Computed values

| Crystal | Space group | System | Functional | Result |
|---|---|---|---|---|
| ScCoAgZn | Imm2 | - | PBEsol+DMFT | largest paramagnetic-state d-shell local moment at long times 0.682 μB; largest instantaneous d-electron local moment 1.510 μB; quasiparticle mass enhancement 1.858 |
| Sc₂ZrCo₃ | P4/mmm | - | PBEsol+DMFT | largest paramagnetic-state d-shell local moment at long times 0.361 μB; largest instantaneous d-electron local moment 1.468 μB; quasiparticle mass enhancement 1.651 |
| TiAuZnGa | Pmmm | - | PBEsol+DMFT | largest paramagnetic-state d-shell local moment at long times 0.236 μB; largest instantaneous d-electron local moment 1.700 μB; quasiparticle mass enhancement 1.200 |
| Co₅IrNi₃ | P31m | - | PBEsol+DMFT | largest paramagnetic-state d-shell local moment at long times 0.882 μB; largest instantaneous d-electron local moment 1.661 μB; quasiparticle mass enhancement 2.148 |
| D019 WCo₃ | - | -2% biaxial strain in the (0001) plane | PBEsol+DMFT | largest paramagnetic-state d-shell local moment at long times 0.227 μB; largest instantaneous d-electron local moment 1.450 μB; quasiparticle mass enhancement 1.495 |
| IrPtRu₂Ni₄Si₄ | I4mm | - | PBEsol+DMFT | largest paramagnetic-state d-shell local moment at long times 0.329 μB; largest instantaneous d-electron local moment 1.486 μB; quasiparticle mass enhancement 1.326 |
| ZrTiAs₂O | C2/m | - | PBEsol+DMFT | largest paramagnetic-state d-shell local moment at long times 0.038 μB; largest instantaneous d-electron local moment 1.490 μB; quasiparticle mass enhancement 1.083 |
| SrCrF₆ | R-3 | - | PBEsol+DMFT | largest paramagnetic-state d-shell local moment at long times 1.969 μB; largest instantaneous d-electron local moment 2.206 μB |
| ordered NiSn₁.₂₅Ge₀.₇₅ | P-43m | +2.4% uniaxial strain along [001] | PBEsol+DMFT | largest paramagnetic-state d-shell local moment at long times 0.037 μB; largest instantaneous d-electron local moment 0.957 μB; quasiparticle mass enhancement 1.136 |
| delafossite PdCoO2 | R-3m | -0.75% uniaxial strain along [1-100] | PBEsol+DMFT | largest paramagnetic-state d-shell local moment at long times 0.095 μB; largest instantaneous d-electron local moment 1.032 μB; quasiparticle mass enhancement 1.244 |
| delta′-NbN | P63/mmc | - | PBEsol+DMFT | largest paramagnetic-state d-shell local moment at long times 0.000 μB; largest instantaneous d-electron local moment 1.565 μB; quasiparticle mass enhancement 1.074 |
| Ti2Ru3RhAl2 | I-4m2 | - | PBEsol+DMFT | largest paramagnetic-state d-shell local moment at long times 0.072 μB; largest instantaneous d-electron local moment 1.524 μB; quasiparticle mass enhancement 1.111 |
| TaTiW3 | I4mm | - | PBEsol+DMFT | largest paramagnetic-state d-shell local moment at long times 0.099 μB; largest instantaneous d-electron local moment 1.593 μB; quasiparticle mass enhancement 1.032 |
| TaMoCN | P-3m1 | - | PBEsol+DMFT | largest paramagnetic-state d-shell local moment at long times 0.040 μB; largest instantaneous d-electron local moment 1.728 μB; quasiparticle mass enhancement 1.087 |
| MnRh₂In | R-3m | - | PBEsol+DMFT | largest paramagnetic-state d-shell local moment at long times 4.031 μB; largest instantaneous d-electron local moment 4.129 μB |
| VMn₃Ge₂C₂ | P3m1 | - | PBEsol+DMFT | largest paramagnetic-state d-shell local moment at long times 1.685 μB; largest instantaneous d-electron local moment 2.433 μB |